Relaxed structures from a DFT study of Ga at the Σ19 (116)[1-10] symmetric tilt grain boundary in bcc Mo

They can include metastable forms and reference structures, such as a clean host or a free molecule. Learned potentials proposed many of the starting structures, and made any amorphous part.

A periodic cell (GaMo107), relaxed in r2SCAN with the first 14 atoms held:
108
Lattice="4.4559 6.867 0 -4.4559 6.867 0 0 0 28.1963" pbc="T T T"
Mo 1.114 2.808 0.49
Mo -1.114 4.983 0.503
Mo 1.114 9.675 0.49
Mo -1.114 11.85 0.503
Mo -3.342 7.111 1.03
Mo 1.114 7.111 1.03
Mo -1.114 2.448 1.872
Mo -1.114 9.315 1.872
Mo -1.114 6.894 26.593
Mo 3.342 6.894 26.593
Mo 1.114 4.845 27.133
Mo 1.114 11.712 27.133
Mo -1.114 2.544 27.307
Mo -1.114 9.411 27.307
Mo 1.114 4.704 2.208
Mo 1.114 11.571 2.208
Mo -1.114 6.811 2.65
Mo 3.341 6.81 2.649
Mo 1.114 2.088 3.327
Mo 1.114 8.956 3.327
Mo -1.114 4.3 3.748
Mo -1.114 11.168 3.747
Mo -3.343 6.457 4.239
Mo 1.114 6.457 4.239
Mo -1.114 1.748 4.818
Mo -1.114 8.616 4.819
Mo 1.114 3.934 5.296
Mo 1.114 10.801 5.295
Mo -1.114 6.107 5.78
Mo 3.342 6.105 5.785
Mo -3.342 8.264 6.331
Mo 1.113 8.264 6.331
Mo -1.114 3.572 6.835
Mo -1.113 10.44 6.835
Mo -3.343 5.745 7.33
Mo 1.115 5.745 7.33
Mo -1.114 7.9 7.879
Mo 3.342 7.901 7.882
Mo 1.118 3.212 8.369
Mo 1.109 10.079 8.369
Mo -1.114 5.382 8.859
Mo 3.342 5.384 8.886
Mo -3.341 7.552 9.402
Mo 1.115 7.552 9.402
Mo -1.114 2.853 9.921
Mo -1.114 9.722 9.92
Mo 1.117 5.055 10.367
Mo 1.111 11.922 10.368
Mo -1.113 7.197 10.962
Mo 3.343 7.191 10.979
Mo 1.111 2.47 11.451
Mo 1.118 9.337 11.451
Mo -1.114 4.719 11.84
Mo -1.114 11.566 11.922
Mo -3.34 6.871 12.528
Mo 1.112 6.871 12.528
Mo -1.114 2.04 13.04
Mo -1.114 8.905 13.033
Mo 1.114 4.363 13.255
Mo 1.113 11.231 13.256
Mo 1.149 1.935 14.619
Mo -1.114 4.053 14.585
Mo 1.08 8.802 14.618
Ga -1.114 10.989 14.61
Mo 3.34 6.695 15.045
Mo -1.115 6.625 15.099
Mo 1.09 4.407 15.953
Mo 1.136 11.273 15.954
Mo -1.114 2.158 16.287
Mo -1.115 9.009 16.277
Mo -3.344 6.926 16.697
Mo 1.113 6.926 16.697
Mo -1.115 11.631 17.308
Mo -1.115 4.792 17.41
Mo 1.106 2.56 17.823
Mo 1.12 9.427 17.823
Mo -1.115 7.273 18.302
Mo 3.341 7.271 18.297
Mo 1.118 5.124 18.881
Mo 1.109 11.991 18.882
Mo -1.114 2.936 19.357
Mo -1.115 9.806 19.362
Mo -3.344 7.629 19.837
Mo 1.115 7.628 19.837
Mo -1.114 5.475 20.399
Mo 3.341 5.471 20.365
Mo 1.118 3.305 20.898
Mo 1.109 10.172 20.898
Mo -1.114 7.996 21.385
Mo 3.341 7.997 21.385
Mo -3.344 5.844 21.944
Mo 1.116 5.844 21.943
Mo -1.114 3.668 22.43
Mo -1.114 10.536 22.431
Mo -3.342 8.361 22.924
Mo 1.114 8.362 22.925
Mo -1.114 6.197 23.465
Mo 3.342 6.194 23.456
Mo 1.114 4.036 23.985
Mo 1.115 10.903 23.986
Mo -1.114 1.831 24.419
Mo -1.114 8.7 24.416
Mo -3.341 6.559 25.038
Mo 1.114 6.558 25.038
Mo -1.113 4.422 25.513
Mo -1.113 11.291 25.514
Mo 1.114 2.182 25.921
Mo 1.114 9.048 25.922

A periodic cell (GaMo107), relaxed in r2SCAN with the first 14 atoms held:
108
Lattice="4.4559 6.867 0 -4.4559 6.867 0 0 0 28.1963" pbc="T T T"
Mo 1.114 2.808 0.49
Mo -1.114 4.983 0.503
Mo 1.114 9.675 0.49
Mo -1.114 11.85 0.503
Mo -3.342 7.111 1.03
Mo 1.114 7.111 1.03
Mo -1.114 2.448 1.872
Mo -1.114 9.315 1.872
Mo -1.114 6.894 26.593
Mo 3.342 6.894 26.593
Mo 1.114 4.845 27.133
Mo 1.114 11.712 27.133
Mo -1.114 2.544 27.307
Mo -1.114 9.411 27.307
Mo 1.114 4.686 2.209
Mo 1.114 11.551 2.21
Mo -1.115 6.789 2.642
Mo 3.342 6.789 2.643
Mo 1.114 2.054 3.324
Mo 1.114 8.916 3.32
Mo -1.115 4.264 3.744
Mo -1.113 11.131 3.744
Mo -3.342 6.413 4.233
Mo 1.114 6.408 4.243
Mo -1.113 8.557 4.812
Mo 3.342 8.558 4.812
Mo 1.115 3.872 5.29
Mo 1.115 10.738 5.29
Mo -1.111 6.038 5.77
Mo 3.34 6.038 5.77
Mo -3.342 8.183 6.329
Mo 1.115 8.184 6.328
Mo -1.108 3.487 6.822
Mo -1.118 10.354 6.822
Mo 1.115 5.648 7.349
Mo -3.341 5.652 7.313
Mo -1.112 7.797 7.878
Mo 3.342 7.796 7.878
Mo 1.115 3.105 8.354
Mo 1.115 9.968 8.359
Mo -1.109 5.281 8.839
Mo 3.339 5.282 8.84
Mo -3.34 7.424 9.399
Mo 1.115 7.423 9.403
Mo -1.12 2.71 9.893
Mo -1.105 9.576 9.893
Mo 1.115 11.803 10.312
Mo 1.115 4.902 10.419
Mo -1.109 7.053 11
Mo 3.34 7.054 11
Mo 1.115 2.262 11.422
Mo 1.115 9.156 11.423
Mo -1.14 4.531 11.784
Mo -1.085 11.4 11.785
Mo -3.341 6.725 12.565
Mo 1.115 6.791 12.612
Mo -1.084 1.995 13.069
Ga 1.115 4.204 13.127
Mo -1.143 8.861 13.068
Mo 1.114 11.024 13.152
Mo -1.107 4.273 14.49
Mo -1.119 11.139 14.491
Mo 1.114 1.984 14.639
Mo 1.114 8.865 14.637
Mo -1.124 6.789 15.174
Mo 3.352 6.79 15.173
Mo 1.115 4.593 15.824
Mo 1.114 11.467 15.91
Mo -1.117 2.354 16.265
Mo -1.11 9.221 16.266
Mo -3.342 7.084 16.74
Mo 1.114 7.084 16.721
Mo -1.111 4.934 17.364
Mo -1.117 11.801 17.365
Mo 1.114 2.725 17.798
Mo 1.113 9.589 17.802
Mo -1.114 7.421 18.312
Mo 3.341 7.421 18.311
Mo 1.114 5.246 18.843
Mo -3.342 5.244 18.872
Mo -1.11 3.064 19.352
Mo -1.117 9.931 19.352
Mo -3.342 7.748 19.843
Mo 1.114 7.75 19.838
Mo -1.112 5.585 20.388
Mo 3.341 5.585 20.388
Mo 1.114 3.408 20.888
Mo 1.114 10.273 20.889
Mo -1.114 8.094 21.39
Mo 3.343 8.094 21.39
Mo -3.342 5.931 21.939
Mo 1.115 5.93 21.932
Mo -1.114 3.75 22.427
Mo -1.114 10.616 22.427
Mo -3.341 8.436 22.922
Mo 1.115 8.435 22.923
Mo -1.113 6.26 23.463
Mo 3.342 6.26 23.463
Mo 1.114 4.092 23.98
Mo 1.115 10.957 23.98
Mo -1.113 1.883 24.417
Mo -1.114 8.75 24.417
Mo -3.342 6.595 25.038
Mo 1.115 6.594 25.038
Mo -1.113 4.454 25.516
Mo -1.114 11.321 25.516
Mo 1.114 2.211 25.919
Mo 1.114 9.077 25.919

A periodic cell (GaMo108), relaxed in r2SCAN with the first 14 atoms held:
109
Lattice="4.4559 6.867 0 -4.4559 6.867 0 0 0 28.1963" pbc="T T T"
Mo 1.114 2.808 0.49
Mo -1.114 4.983 0.503
Mo 1.114 9.675 0.49
Mo -1.114 11.85 0.503
Mo -3.342 7.111 1.03
Mo 1.114 7.111 1.03
Mo -1.114 2.448 1.872
Mo -1.114 9.315 1.872
Mo -1.114 6.894 26.593
Mo 3.342 6.894 26.593
Mo 1.114 4.845 27.133
Mo 1.114 11.712 27.133
Mo -1.114 2.544 27.307
Mo -1.114 9.411 27.307
Mo 1.114 4.699 2.183
Mo 1.114 11.566 2.185
Mo -1.115 6.802 2.617
Mo 3.342 6.801 2.618
Mo 1.114 2.073 3.298
Mo 1.114 8.94 3.295
Mo -1.115 4.291 3.714
Mo -1.114 11.158 3.714
Mo -3.343 6.441 4.2
Mo 1.112 6.44 4.198
Mo -1.114 1.727 4.776
Mo -1.116 8.593 4.776
Mo 1.113 3.912 5.243
Mo 1.113 10.78 5.244
Mo -1.116 6.081 5.723
Mo 3.341 6.081 5.723
Mo -3.343 8.232 6.272
Mo 1.112 8.237 6.259
Mo -1.117 3.538 6.769
Mo -1.114 10.405 6.769
Mo -3.344 5.71 7.264
Mo 1.112 5.709 7.255
Mo -1.117 7.862 7.8
Mo 3.34 7.862 7.801
Mo 1.111 3.166 8.295
Mo 1.112 10.043 8.295
Mo -1.116 5.342 8.776
Mo 3.339 5.343 8.776
Mo -3.344 7.496 9.315
Mo 1.112 7.522 9.256
Mo -1.118 2.8 9.836
Mo -1.114 9.667 9.837
Mo 1.112 4.977 10.241
Mo 1.111 11.867 10.292
Mo -1.126 7.143 10.86
Mo 3.349 7.143 10.861
Mo 1.112 2.362 11.349
Mo 1.112 9.31 11.366
Mo -1.131 4.624 11.76
Mo -1.103 11.492 11.761
Mo 1.106 6.856 12.151
Mo -3.342 6.818 12.456
Mo -1.134 2.019 13.018
Mo -1.098 8.886 13.022
Mo 1.112 4.152 13.095
Mo 1.113 11.181 13.208
Ga 1.137 6.253 14.501
Mo 1.117 1.879 14.564
Mo -1.092 4.107 14.577
Mo -1.133 10.979 14.578
Mo 1.118 8.825 14.657
Mo -1.298 6.652 15.266
Mo 3.555 6.654 15.273
Mo 1.119 11.26 16.011
Mo 1.116 4.309 16.061
Mo -1.109 2.187 16.34
Mo -1.11 9.053 16.337
Mo -3.335 6.93 16.859
Mo 1.118 6.955 16.946
Mo -1.117 4.777 17.472
Mo -1.104 11.644 17.473
Mo 1.118 2.556 17.91
Mo 1.118 9.451 17.9
Mo -1.108 7.288 18.405
Mo 3.345 7.288 18.405
Mo 1.118 5.12 18.972
Mo 1.119 11.984 18.963
Mo -1.114 2.939 19.432
Mo -1.105 9.806 19.432
Mo -3.338 7.634 19.937
Mo 1.118 7.64 19.944
Mo -1.108 5.479 20.462
Mo 3.343 5.48 20.462
Mo 1.118 3.31 20.962
Mo 1.117 10.177 20.963
Mo -1.112 8.003 21.455
Mo 3.346 8.003 21.455
Mo -3.339 5.849 22.001
Mo 1.117 5.851 22
Mo -1.11 3.675 22.485
Mo -1.112 10.542 22.485
Mo -3.339 8.368 22.98
Mo 1.117 8.368 22.98
Mo -1.112 6.201 23.506
Mo 3.346 6.201 23.506
Mo 1.117 4.042 24.024
Mo 1.116 10.907 24.023
Mo -1.111 1.834 24.452
Mo -1.113 8.701 24.452
Mo -3.34 6.562 25.07
Mo 1.116 6.561 25.068
Mo -1.113 4.427 25.539
Mo -1.112 11.294 25.539
Mo 1.115 2.185 25.945
Mo 1.115 9.05 25.947

A periodic cell (GaMo108), relaxed in r2SCAN with the first 14 atoms held:
109
Lattice="4.4559 6.867 0 -4.4559 6.867 0 0 0 28.1963" pbc="T T T"
Mo 1.114 2.808 0.49
Mo -1.114 4.983 0.503
Mo 1.114 9.675 0.49
Mo -1.114 11.85 0.503
Mo -3.342 7.111 1.03
Mo 1.114 7.111 1.03
Mo -1.114 2.448 1.872
Mo -1.114 9.315 1.872
Mo -1.114 6.894 26.593
Mo 3.342 6.894 26.593
Mo 1.114 4.845 27.133
Mo 1.114 11.712 27.133
Mo -1.114 2.544 27.307
Mo -1.114 9.411 27.307
Mo 1.114 4.691 2.185
Mo 1.115 11.557 2.185
Mo -1.114 6.791 2.613
Mo 3.341 6.79 2.614
Mo 1.115 2.051 3.293
Mo 1.114 8.918 3.293
Mo -1.114 4.269 3.712
Mo -1.114 11.138 3.71
Mo -3.341 6.415 4.197
Mo 1.113 6.415 4.197
Mo -1.113 8.561 4.767
Mo 3.343 8.562 4.768
Mo 1.116 3.878 5.24
Mo 1.114 10.744 5.24
Mo -1.113 6.043 5.718
Mo 3.343 6.046 5.718
Mo -3.341 8.19 6.265
Mo 1.115 8.19 6.265
Mo -1.113 3.492 6.764
Mo -1.113 10.359 6.761
Mo -3.342 5.659 7.255
Mo 1.117 5.658 7.255
Mo -1.112 7.8 7.788
Mo 3.343 7.808 7.788
Mo 1.11 3.105 8.288
Mo 1.121 9.972 8.288
Mo -1.112 5.278 8.767
Mo 3.344 5.279 8.752
Mo -3.343 7.44 9.304
Mo 1.12 7.44 9.304
Mo -1.111 2.734 9.827
Mo -1.111 9.565 9.803
Mo 1.107 4.922 10.252
Mo 1.126 11.789 10.252
Mo 3.345 7.082 10.789
Mo -1.11 7.066 10.858
Mo 1.112 2.323 11.376
Mo 1.12 9.19 11.376
Mo -1.111 4.534 11.74
Mo -1.112 11.279 11.652
Mo -3.185 6.77 12.399
Mo 0.969 6.77 12.402
Mo -1.113 2.024 13.037
Mo -1.112 8.822 13.114
Mo 1.129 4.22 13.162
Ga 3.351 6.301 13.244
Mo 1.101 11.087 13.161
Mo -1.114 4.204 14.553
Mo -1.115 10.976 14.615
Mo 1.103 1.966 14.658
Mo 1.124 8.835 14.66
Mo -1.117 6.726 15.234
Mo 3.335 6.746 15.606
Mo 1.102 4.5 15.987
Mo 1.122 11.368 15.986
Mo -1.115 9.119 16.346
Mo -1.116 2.32 16.366
Mo -3.325 7.022 16.856
Mo 1.09 7.022 16.857
Mo -1.116 4.865 17.447
Mo -1.116 11.712 17.491
Mo 1.112 2.66 17.888
Mo 1.111 9.527 17.888
Mo -1.117 7.357 18.397
Mo 3.339 7.381 18.476
Mo -3.342 5.194 18.957
Mo 1.111 5.194 18.957
Mo -1.115 3.017 19.433
Mo -1.115 9.876 19.428
Mo -3.34 7.702 19.927
Mo 1.11 7.702 19.927
Mo -1.115 5.54 20.459
Mo 3.341 5.539 20.469
Mo 1.112 3.365 20.959
Mo 1.113 10.232 20.959
Mo -1.116 8.056 21.452
Mo 3.34 8.06 21.471
Mo -3.342 5.898 21.999
Mo 1.112 5.898 21.999
Mo -1.114 3.719 22.484
Mo -1.115 10.586 22.485
Mo -3.341 8.408 22.973
Mo 1.112 8.408 22.973
Mo -1.114 6.237 23.506
Mo 3.342 6.235 23.508
Mo 1.113 4.071 24.02
Mo 1.114 10.939 24.02
Mo -1.115 8.73 24.45
Mo -1.115 1.864 24.454
Mo -3.342 6.582 25.07
Mo 1.113 6.582 25.07
Mo -1.113 4.445 25.541
Mo -1.114 11.31 25.542
Mo 1.114 2.2 25.943
Mo 1.114 9.067 25.943

A periodic cell (GaMo107), relaxed in r2SCAN with the first 14 atoms held:
108
Lattice="4.4559 6.867 0 -4.4559 6.867 0 0 0 28.1963" pbc="T T T"
Mo 1.114 2.808 0.49
Mo -1.114 4.983 0.503
Mo 1.114 9.675 0.49
Mo -1.114 11.85 0.503
Mo -3.342 7.111 1.03
Mo 1.114 7.111 1.03
Mo -1.114 2.448 1.872
Mo -1.114 9.315 1.872
Mo -1.114 6.894 26.593
Mo 3.342 6.894 26.593
Mo 1.114 4.845 27.133
Mo 1.114 11.712 27.133
Mo -1.114 2.544 27.307
Mo -1.114 9.411 27.307
Mo 1.115 4.707 2.205
Mo 1.115 11.574 2.205
Mo -1.113 6.814 2.645
Mo 3.342 6.814 2.645
Mo 1.115 2.095 3.325
Mo 1.115 8.962 3.325
Mo -1.113 4.309 3.742
Mo -1.113 11.176 3.742
Mo -3.341 6.465 4.236
Mo 1.114 6.465 4.237
Mo -1.112 1.759 4.814
Mo -1.113 8.626 4.815
Mo 1.115 3.946 5.292
Mo 1.116 10.813 5.29
Mo -1.111 6.119 5.774
Mo 3.343 6.119 5.774
Mo -3.34 8.276 6.325
Mo 1.116 8.277 6.323
Mo -1.112 3.585 6.826
Mo -1.112 10.452 6.826
Mo -3.34 5.76 7.322
Mo 1.116 5.759 7.329
Mo -1.113 7.917 7.872
Mo 3.345 7.917 7.872
Mo 1.116 3.229 8.367
Mo 1.116 10.095 8.361
Mo -1.111 5.401 8.856
Mo 3.343 5.401 8.856
Mo -3.339 7.57 9.392
Mo 1.117 7.57 9.391
Mo -1.106 2.872 9.911
Mo -1.116 9.738 9.911
Mo 1.116 11.937 10.345
Mo 1.116 5.069 10.379
Mo -1.116 7.218 10.96
Mo 3.349 7.219 10.959
Mo 1.117 9.358 11.435
Mo 1.117 2.5 11.462
Mo -1.1 4.736 11.857
Mo -1.123 11.603 11.857
Mo -3.34 6.885 12.512
Mo 1.117 6.898 12.519
Mo -1.117 2.074 13.034
Mo -1.107 8.94 13.033
Mo 1.117 11.24 13.214
Mo 1.117 4.416 13.32
Mo 1.118 1.89 14.607
Mo -1.132 4.061 14.604
Mo 1.118 8.753 14.585
Mo -1.089 10.926 14.603
Mo -1.104 6.631 15.103
Mo 3.335 6.629 15.104
Ga 1.117 4.366 16.001
Mo 1.116 11.272 15.975
Mo -1.08 2.163 16.295
Mo -1.144 9.031 16.296
Mo -3.341 6.905 16.734
Mo 1.115 6.971 16.719
Mo -1.144 4.765 17.409
Mo -1.08 11.631 17.41
Mo 1.116 9.401 17.823
Mo 1.115 2.505 17.872
Mo -1.108 7.254 18.311
Mo 3.338 7.253 18.311
Mo 1.116 5.088 18.809
Mo 1.116 11.978 18.918
Mo -1.121 2.914 19.372
Mo -1.104 9.78 19.373
Mo -3.34 7.613 19.854
Mo 1.116 7.609 19.858
Mo -1.111 5.465 20.402
Mo 3.341 5.465 20.403
Mo 1.115 3.295 20.913
Mo 1.115 10.152 20.9
Mo -1.114 7.98 21.394
Mo 3.344 7.98 21.394
Mo 1.115 5.825 21.921
Mo -3.341 5.827 21.955
Mo -1.11 3.655 22.438
Mo -1.116 10.522 22.438
Mo -3.341 8.348 22.926
Mo 1.115 8.351 22.933
Mo -1.109 6.185 23.469
Mo 3.34 6.186 23.47
Mo 1.115 4.027 23.991
Mo 1.115 10.893 23.986
Mo -1.113 1.824 24.421
Mo -1.113 8.69 24.422
Mo 1.115 6.549 25.033
Mo -3.341 6.553 25.043
Mo -1.114 4.418 25.518
Mo -1.112 11.285 25.518
Mo 1.114 2.179 25.921
Mo 1.115 9.041 25.926

A periodic cell (GaMo107), relaxed in r2SCAN with the first 14 atoms held:
108
Lattice="4.4559 6.867 0 -4.4559 6.867 0 0 0 28.1963" pbc="T T T"
Mo 1.114 2.808 0.49
Mo -1.114 4.983 0.503
Mo 1.114 9.675 0.49
Mo -1.114 11.85 0.503
Mo -3.342 7.111 1.03
Mo 1.114 7.111 1.03
Mo -1.114 2.448 1.872
Mo -1.114 9.315 1.872
Mo -1.114 6.894 26.593
Mo 3.342 6.894 26.593
Mo 1.114 4.845 27.133
Mo 1.114 11.712 27.133
Mo -1.114 2.544 27.307
Mo -1.114 9.411 27.307
Mo 1.114 4.703 2.202
Mo 1.114 11.569 2.202
Mo -1.114 6.81 2.638
Mo 3.341 6.809 2.639
Mo 1.114 2.088 3.32
Mo 1.114 8.954 3.325
Mo -1.114 4.303 3.736
Mo -1.115 11.17 3.736
Mo -3.343 6.456 4.23
Mo 1.113 6.457 4.226
Mo -1.114 1.748 4.801
Mo -1.114 8.615 4.801
Mo 1.114 3.93 5.284
Mo 1.114 10.798 5.281
Mo -1.112 6.104 5.762
Mo 3.339 6.103 5.762
Mo -3.342 8.256 6.318
Mo 1.114 8.255 6.326
Mo -1.118 3.569 6.814
Mo -1.111 10.436 6.814
Mo -3.342 5.742 7.318
Mo 1.113 5.737 7.311
Mo -1.113 7.903 7.841
Mo 3.34 7.903 7.841
Mo 1.113 10.078 8.346
Mo 1.114 3.207 8.356
Mo -1.115 5.379 8.835
Mo 3.343 5.379 8.835
Mo -3.342 7.537 9.372
Mo 1.114 7.546 9.386
Mo -1.109 2.845 9.896
Mo -1.118 9.712 9.895
Mo 1.114 5.049 10.339
Mo 1.113 11.892 10.337
Mo -1.14 7.197 10.896
Mo 3.368 7.197 10.897
Mo 1.113 2.449 11.429
Mo 1.115 9.338 11.423
Mo -1.111 4.73 11.836
Mo -1.118 11.596 11.835
Mo -3.342 6.839 12.497
Ga 1.114 6.869 12.621
Mo -1.163 1.972 13.032
Mo -1.066 8.839 13.034
Mo 1.114 4.213 13.206
Mo 1.114 11.21 13.23
Mo 1.115 1.865 14.592
Mo -1.104 4.021 14.579
Mo -1.123 10.89 14.578
Mo 1.113 8.772 14.672
Mo -1.134 6.592 15.138
Mo 3.359 6.593 15.137
Mo 1.114 4.408 15.97
Mo 1.113 11.269 15.97
Mo -1.109 2.144 16.305
Mo -1.119 9.01 16.304
Mo -3.343 6.909 16.741
Mo 1.113 6.92 16.753
Mo -1.11 4.768 17.41
Mo -1.119 11.635 17.41
Mo 1.113 2.552 17.83
Mo 1.113 9.428 17.849
Mo -1.113 7.27 18.331
Mo 3.339 7.27 18.331
Mo 1.113 5.111 18.909
Mo 1.114 11.98 18.903
Mo -1.116 2.928 19.381
Mo -1.112 9.796 19.38
Mo -3.341 7.625 19.867
Mo 1.114 7.625 19.867
Mo -1.114 5.471 20.411
Mo 3.342 5.471 20.411
Mo 1.114 3.299 20.913
Mo 1.114 10.168 20.92
Mo -1.115 7.993 21.408
Mo 3.342 7.993 21.407
Mo -3.342 5.841 21.958
Mo 1.114 5.842 21.96
Mo -1.113 3.666 22.447
Mo -1.114 10.533 22.447
Mo -3.342 8.36 22.942
Mo 1.114 8.36 22.941
Mo -1.114 6.194 23.475
Mo 3.342 6.194 23.474
Mo 1.114 4.034 23.995
Mo 1.115 10.902 23.997
Mo -1.113 1.83 24.428
Mo -1.114 8.697 24.428
Mo -3.341 6.557 25.046
Mo 1.114 6.558 25.047
Mo -1.114 4.424 25.522
Mo -1.113 11.291 25.522
Mo 1.114 2.181 25.929
Mo 1.113 9.048 25.929

A periodic cell (GaMo107), relaxed in r2SCAN with the first 14 atoms held:
108
Lattice="4.4559 6.867 0 -4.4559 6.867 0 0 0 28.1963" pbc="T T T"
Mo 1.114 2.808 0.49
Mo -1.114 4.983 0.503
Mo 1.114 9.675 0.49
Mo -1.114 11.85 0.503
Mo -3.342 7.111 1.03
Mo 1.114 7.111 1.03
Mo -1.114 2.448 1.872
Mo -1.114 9.315 1.872
Mo -1.114 6.894 26.593
Mo 3.342 6.894 26.593
Mo 1.114 4.845 27.133
Mo 1.114 11.712 27.133
Mo -1.114 2.544 27.307
Mo -1.114 9.411 27.307
Mo 1.115 4.689 2.201
Mo 1.115 11.556 2.202
Mo -1.114 6.791 2.638
Mo 3.342 6.791 2.636
Mo 1.114 2.054 3.315
Mo 1.114 8.92 3.314
Mo -1.114 4.268 3.735
Mo -1.114 11.134 3.737
Mo -3.342 6.414 4.227
Mo 1.114 6.414 4.228
Mo -1.113 8.561 4.8
Mo 3.342 8.562 4.801
Mo 1.115 3.876 5.277
Mo 1.115 10.742 5.277
Mo -1.113 6.042 5.761
Mo 3.342 6.044 5.758
Mo -3.34 8.187 6.311
Mo 1.114 8.188 6.311
Mo -1.113 3.491 6.806
Mo -1.113 10.356 6.811
Mo -3.342 5.659 7.306
Mo 1.115 5.659 7.306
Mo -1.113 7.802 7.853
Mo 3.342 7.805 7.853
Mo 1.113 3.106 8.342
Mo 1.116 9.972 8.341
Mo -1.114 5.282 8.827
Mo 3.343 5.28 8.817
Mo -3.342 7.433 9.377
Mo 1.117 7.432 9.376
Mo -1.113 2.723 9.875
Mo -1.113 9.582 9.891
Mo 1.119 4.926 10.315
Mo 1.111 11.793 10.315
Mo -1.112 7.053 10.968
Mo 3.344 7.065 10.951
Mo 1.121 2.293 11.411
Mo 1.109 9.161 11.411
Mo -1.112 4.55 11.78
Mo -1.113 11.414 11.771
Mo -3.334 6.714 12.544
Mo 1.11 6.716 12.545
Mo -1.113 1.984 13.031
Mo -1.114 8.81 13.092
Mo 1.125 4.144 13.158
Mo 1.104 11.008 13.157
Mo -1.113 4.222 14.531
Mo -1.113 10.987 14.546
Mo 1.073 1.929 14.648
Mo 1.158 8.797 14.649
Ga 3.343 6.801 15.018
Mo -1.113 6.738 15.182
Mo 1.113 4.591 15.925
Mo 1.118 11.46 15.924
Mo -1.113 2.331 16.301
Mo -1.112 9.179 16.284
Mo -3.313 7.066 16.797
Mo 1.087 7.067 16.796
Mo -1.113 4.888 17.398
Mo -1.114 11.779 17.392
Mo 1.119 2.696 17.829
Mo 1.11 9.563 17.828
Mo -1.114 7.389 18.335
Mo 3.342 7.4 18.327
Mo -3.341 5.226 18.896
Mo 1.114 5.226 18.896
Mo -1.113 3.047 19.378
Mo -1.113 9.912 19.364
Mo -3.342 7.736 19.879
Mo 1.116 7.736 19.879
Mo -1.113 5.567 20.401
Mo 3.343 5.562 20.408
Mo 1.112 3.39 20.912
Mo 1.117 10.257 20.912
Mo -1.113 8.074 21.403
Mo 3.343 8.073 21.395
Mo -3.343 5.917 21.956
Mo 1.117 5.917 21.957
Mo -1.113 3.735 22.443
Mo -1.113 10.601 22.44
Mo -3.341 8.426 22.942
Mo 1.115 8.426 22.943
Mo -1.113 6.25 23.473
Mo 3.343 6.251 23.476
Mo 1.115 4.083 23.993
Mo 1.114 10.951 23.994
Mo -1.113 1.874 24.421
Mo -1.113 8.743 24.425
Mo -3.341 6.589 25.049
Mo 1.115 6.589 25.049
Mo -1.113 4.448 25.523
Mo -1.113 11.315 25.522
Mo 1.114 2.206 25.928
Mo 1.114 9.073 25.928

A slab (GaMo107), relaxed in r2SCAN with the first 14 atoms held:
108
Lattice="4.4559 6.867 0 -4.4559 6.867 0 0 0 39.98" pbc="T T F"
Mo -1.113 6.954 18.646
Mo 3.343 6.954 18.646
Mo 1.115 4.88 19.193
Mo 1.115 11.747 19.193
Mo -1.113 2.616 19.312
Mo -1.113 9.483 19.312
Mo 1.115 2.745 20.704
Mo -1.113 4.949 20.741
Mo 1.115 9.612 20.704
Mo -1.113 11.816 20.741
Mo -3.341 7.062 21.288
Mo 1.115 7.062 21.288
Mo -1.113 2.389 22.086
Mo -1.113 9.256 22.086
Ga -1.113 10.935 6.42
Mo -1.113 4.091 6.509
Mo 1.223 2.055 6.971
Mo 1.007 8.922 6.971
Mo -1.113 6.496 7.454
Mo 3.343 6.562 7.457
Mo 1.091 4.408 7.824
Mo 1.139 11.275 7.824
Mo -1.113 2.302 8.263
Mo -1.113 9.112 8.343
Mo -3.363 6.996 8.808
Mo 1.137 6.995 8.808
Mo -1.113 11.708 9.329
Mo -1.113 4.844 9.393
Mo 1.109 2.662 9.904
Mo 1.121 9.529 9.904
Mo -1.113 7.351 10.406
Mo 3.343 7.365 10.417
Mo -3.346 5.186 10.895
Mo 1.12 5.186 10.895
Mo -1.113 2.998 11.391
Mo -1.113 9.872 11.395
Mo -3.339 7.701 11.908
Mo 1.113 7.701 11.908
Mo -1.113 5.535 12.438
Mo 3.343 5.546 12.415
Mo 1.116 3.38 12.957
Mo 1.114 10.247 12.957
Mo -1.113 8.071 13.434
Mo 3.343 8.075 13.447
Mo -3.342 5.916 13.981
Mo 1.117 5.916 13.981
Mo -1.113 3.74 14.468
Mo -1.113 10.608 14.471
Mo -3.341 8.428 14.96
Mo 1.115 8.428 14.96
Mo -1.113 6.263 15.511
Mo 3.343 6.261 15.507
Mo 1.115 4.109 16.026
Mo 1.115 10.976 16.026
Mo -1.113 8.766 16.446
Mo -1.113 1.897 16.451
Mo -3.341 6.626 17.092
Mo 1.115 6.626 17.092
Mo -1.113 4.499 17.546
Mo -1.113 11.366 17.546
Mo 1.116 2.258 17.933
Mo 1.114 9.125 17.933
Mo 1.115 4.636 22.432
Mo 1.115 11.503 22.432
Mo -1.113 6.748 22.876
Mo 3.343 6.748 22.875
Mo 1.115 2.021 23.544
Mo 1.115 8.888 23.544
Mo -1.113 4.237 23.961
Mo -1.113 11.104 23.96
Mo -3.341 6.387 24.46
Mo 1.115 6.387 24.46
Mo -1.113 8.546 25.034
Mo 3.343 8.546 25.034
Mo 1.115 3.865 25.513
Mo 1.115 10.732 25.513
Mo -1.113 6.036 26.004
Mo 3.343 6.036 26.004
Mo -3.34 8.194 26.546
Mo 1.115 8.194 26.546
Mo -1.113 3.506 27.029
Mo -1.113 10.373 27.029
Mo -3.34 5.668 27.539
Mo 1.115 5.668 27.539
Mo -1.112 7.828 28.077
Mo 3.343 7.828 28.077
Mo 1.115 3.129 28.585
Mo 1.115 9.996 28.585
Mo -1.112 5.307 29.097
Mo 3.343 5.307 29.097
Mo -3.34 7.479 29.575
Mo 1.115 7.479 29.575
Mo -1.112 2.791 30.085
Mo -1.112 9.658 30.085
Mo 1.116 4.958 30.584
Mo 1.115 11.825 30.584
Mo -1.112 7.117 31.167
Mo 3.344 7.118 31.167
Mo 1.116 2.43 31.706
Mo 1.115 9.297 31.706
Mo -1.112 4.55 32.185
Mo -1.112 11.417 32.185
Mo -3.34 6.638 32.557
Mo 1.115 6.638 32.557
Mo -1.112 2.055 32.983
Mo -1.112 8.922 32.983
Mo 1.115 4.292 33.481
Mo 1.116 11.159 33.481
